Within r2SCAN+rVV10//rev-vdW-DF2, the (10-13) surface of VSi2 (P6222) (outer planes as cut: Si2/V/Si2/Si at depths of 0.0/0.3/0.6/0.9 Å) (remark: not checked against measurements) is found to have a surface energy γ (at mid-range chemical potentials) of 2.70 J/m^2.

Within LDA on r2SCAN+rVV10 geometries, a free-standing (111) film of 2 cation layers cut from monoclinic (P21/c) Hf0.5Zr0.5O2 (Hf and Zr in alternate planes, bare) (remark: not checked against measurements) is found to have a surface energy γ (mean of both faces) of 1.55 J/m^2, an energy above the bulk monoclinic (P21/c) polymorph of 1186.7 meV per cation and an absolute vacuum-level difference between the two surfaces of 0.02 eV.

Within PBEsol on r2SCAN+rVV10 geometries, a freestanding (100)-oriented rutile SnO2 (P42/mnm) film 6 cation layers thick (2×1 supercell, 2 × (NH substituted for O) per 30 Å² cell on each surface) (remark: not checked against measurements) is found to have a surface energy γ (mean of both faces, relative to the crystal and free NH3 and H2O at 0 K) of 1.56 J/m^2, an energy relative to the bulk rutile (P42/mnm) phase and free NH3 and H2O at 0 K of 494.9 meV per cation and an E(products) − E(reactants) per O replaced by NH when the bare slab reacts with NH3 and liberates H2O of 0.282 eV.

Within r2SCAN+rVV10, a free-standing (100) slab of tetragonal (P42/nmc) ZrO2 with 8 cation layers (top and bottom surfaces each with 1 NH3 added per 37 Å², Miller indices of the 3.6 × 3.6 × 5.2 Å cell) (remark: not checked against measurements; it may have no barrier to the lower form; only metastable) is found to have a surface energy γ (mean of both faces, relative to the crystal and free NH3 at 0 K) of 1.25 J/m^2, a total energy referenced to the bulk monoclinic (P21/c) crystal and isolated NH3 molecules at T = 0 K of 424.8 meV per cation and an E − E_min (E_min: lowest energy found for this film) of 49 meV per cation.

Within r2SCAN+rVV10//rev-vdW-DF2, diplatinum silicide (213) (I4/mmm) (outer planes as cut: Pt/Si/Pt/Pt at depths of 0.0/0.3/0.7/1.3 Å, axes: 4.0 × 4.0 × 6.0 Å) (remark: not checked against measurements) is found to have a surface energy γ of 1.84 J/m^2.

Within HSE06 on r2SCAN+rVV10 geometries, a free-standing (010) film of 6 cation layers cut from monoclinic (P21/c) HfO2 (with 1 × (O replaced by 2 Cl) on each face per 26 Å² cell) (remark: not checked against measurements) is found to have a surface energy γ (mean of both faces, relative to the crystal and free HCl and H2O at 0 K) of 1.14 J/m^2, a total energy referenced to the monoclinic (P21/c) bulk crystal and isolated HCl and H2O at T = 0 K of 312.4 meV per cation, a reaction energy relative to the bare film per O replaced by 2 Cl, consuming HCl and releasing H2O (negative if favorable) of -0.479 eV, an absolute vacuum-level difference between the two surfaces of 0.02 eV and a shift in bulk-based ionization potential from the bare-slab value (averaged over both surfaces) of 0.31 eV.

dinickel silicide (110) (Pnma) (outer planes as cut: Ni/Ni/Ni/Si at depths of 0.0/0.2/0.6/0.8 Å, axes: 5.0 × 3.7 × 7.0 Å) was studied in RPBE//rev-vdW-DF2 (remark: not checked against measurements), where its surface energy γ (at mid-range chemical potentials) equals 1.89 J/m^2.

Within optB88-vdW//rev-vdW-DF2, titanium monosilicide (011) (Pnma) (outer planes as cut: Ti2/Ti2/Si2/Si2 at depths of 0.0/0.7/1.5/2.1 Å, axes: 6.5 × 3.6 × 5.0 Å) (remark: not checked against measurements) is found to have a surface energy γ (at mid-range chemical potentials) of 3.18 J/m^2.